DFT results

Compound & Symmetry & System & Theory & Ionisation energy [eV] \\
\hline
CuLaBaS3 & P2_1/m, no. 11 & (010) surface plane, slab thickness = 8.1 Å & HSE12s & 4.97 \\